Q: What does LDA give for a free-standing 2D crystal of rhombohedral ordered NiS0.5Te0.5 (space group R3m) (layer number N = 1) (remark: doubtful: it includes the strain energy of another functional's geometry)?
A: The heat of formation is -0.08 eV atom⁻¹.